Simulation summary

| compound | symmetry | system | method | remark | result |
|---|---|---|---|---|---|
| Ni₅O₈ | #216 | - | r²SCAN | doubtful | unit cell dimension a 7.999 Å; theoretical density 5.469 g/cm3; average distance from each atom to its closest neighbor 1.879 Å |
| In₅AlAs₆ | #156 | - | r²SCAN | - | unit cell dimension a 4.267 Å; lattice parameter c 20.92 Å; theoretical density 5.288 g/cm3; average distance from each atom to its closest neighbor 2.592 Å |
| Ca₂NbN₃ | #15 | -1% biaxial strain in the (010) plane | r²SCAN | - | unit cell dimension a 5.853 Å; b 10.71 Å; lattice parameter c 11.91 Å; theoretical density 3.835 g/cm3; average distance from each atom to its closest neighbor 2.070 Å; d_min(Nb–first shell) 1.872 Å |
| Ti₄IrNi₃ | #166 | - | r²SCAN | - | unit cell dimension a 4.261 Å; lattice parameter c 20.97 Å; theoretical density 8.456 g/cm3; average distance from each atom to its closest neighbor 2.558 Å; d_min(Ir–first shell) 2.645 Å; maximum first-shell bond length around iridium 2.933 Å |
| Cd4ZnS5 | I-4m2 | - | GGA-PBEsol | - | unit cell dimension a 4.041 Å; lattice parameter c 28.91 Å; theoretical density 4.752 g/cm3; average distance from each atom to its closest neighbor 2.470 Å |
| Ni₃AgCuGa₃ | #25 | - | r²SCAN | - | unit cell dimension a 2.734 Å; b 7.364 Å; lattice parameter c 5.163 Å; theoretical density 8.890 g/cm3; average distance from each atom to its closest neighbor 2.456 Å; d_min(Ga–first shell) 2.432 Å |
| MnPt7Si2 | I4/mmm | -2% uniaxial strain along [001] | GGA-PBEsol | - | unit cell dimension a 3.958 Å; lattice parameter c 19.07 Å; theoretical density 16.42 g/cm3; average distance from each atom to its closest neighbor 2.494 Å; d_min(Mn–first shell) 2.762 Å; maximum first-shell bond length around manganese 2.799 Å |
| Hf₅Fe | #12 | +1% uniaxial strain along [001] | r²SCAN | - | unit cell dimension a 10.67 Å; b 3.212 Å; lattice parameter c 7.461 Å; theoretical density 13.15 g/cm3; average distance from each atom to its closest neighbor 2.760 Å; d_min(Fe–first shell) 2.551 Å |